Within DFT-r2SCAN, WSe3 in Pm-3m (+0.8% biaxial strain in the (001) plane) is found to have a mean atomic volume of 30.1 Å^3/atom.

GaB2P3 in P3m1, No. 156 was studied in DFT-r2SCAN (remark: without LO-TO splitting), where its highest Γ-point phonon frequency equals 766 1/cm.

Ti3Nb3W2Al4 in I4/mmm was studied in MACE-MPA-0 (machine-learned potential), where its aggregate shear-wave velocity VS equals 2.816 km/s and its Debye temperature from elastic wave velocities equals 369.3 K.

tellurium(VI) oxide in Pnna, No. 52 was studied in DFT-HSE06 (remark: doubtful: it includes the strain energy of another functional's geometry), where its energy difference ΔE with respect to the R-3c phase equals 28.40 meV atom⁻¹.

Cu2Mo in R-3m, No. 166 was studied in DFT-PBEsol, where its lowest optical-branch frequency at the BZ center (negative for an imaginary mode) equals 105.1 1/cm.

Ba4O3 in P-43m, No. 215 (under biaxial strain of +3.6% in the (111) plane, other dimensions fixed) was studied in DFT-PBEsol, where its strain energy per atom equals 18.40 meV atom⁻¹ and its mean in-plane normal stress in the tension-positive convention equals 2.489 GPa.

Within DFT-PBEsol, Zn2IrMg in I4/mmm, No. 139 is found to have a near-Fermi-level density of states (DOS, window half-width ≈ 0.2 eV) of 0.351 states/eV per atom, a mean magnitude of the group velocity on the Fermi surface of 6.932 10⁵ m/s, a G_Hill of 55.64 GPa, an E_Hill of 147.1 GPa, a c11 of 167.4 GPa and a c12 of 120.6 GPa.

zinc metavanadate in C2, No. 5 was studied in PET-MAD-S 1.6 (machine-learned potential) (remark: doubtful), where its mean atomic volume equals 12.7 Å^3/atom.

two-layer pseudowollastonite (CaSiO3) in C2/c (+2% biaxial strain in the (001) plane) was studied in GW (G0W0 from r2SCAN), where its calculated lowest direct bandgap equals 7.419 eV.

Within HISS, SnPb3S4 in R-3m, No. 166 ((0001) biaxial strain, ε = -1.2%) is found to have a calculated lowest direct bandgap of 0.569 eV, a strain energy per atom of 2.182 meV atom⁻¹ and a mean in-plane normal stress in the tension-positive convention of -1.140 GPa.

Within DFT-r2SCAN, AlNiRuNb in I-4m2, No. 119 (under 8 GPa) is found to have a length of lattice vector a of 3.967 Å, a length of lattice vector c of 6.873 Å, a mass per unit volume of 8.587 g/cm³, an average nearest-neighbour interatomic distance of 2.624 Å, a minimum first-shell distance around Ni of 2.624 Å and a maximum first-shell bond length around nickel of 2.805 Å.

Within DFT-r2SCAN, Pb3SnIr2 in Pn-3m, No. 224 (remark: doubtful: the k-mesh, or the interpolation on it, may be too coarse; without LO-TO splitting) is found to have a highest Γ-point phonon frequency of 139 1/cm.